DFT results

* CrVTiN3 (P3m1, #156): WC (remark: not the ground state) net moment 0.38 μB/atom
* PS2 (C2/m, #12): HSE06+D3 volume 21.4 Å³/atom